{"compound": "Heusler Pd2TiAl", "space_group": "Fm-3m", "method": "r2SCAN, for the best-conducting or the mean polarisation", "remark": "above a zero of ε1 at 1.81 eV that is too damped to count", "lowest plasmon energy ħω_p (highest-conductivity or averaged polarization) [eV]": 13.04}
{"compound": "InGa2Se2S", "space_group": "Cm", "method": "r2SCAN+rVV10, averaged at 300 K", "average hole effective mass [mₑ]": 0.42}
{"compound": "ordered Hf0.5Zr0.5Si", "space_group": "Amm2, No. 38", "method": "phonons alone in PBEsol, at 300 K", "electron mean free path λ (300 K) [nm]": 20.3}
{"compound": "BaPt3Al2", "space_group": "P6/mmm", "method": "r2SCAN", "atomic volume [A^3/atom]": 19.0}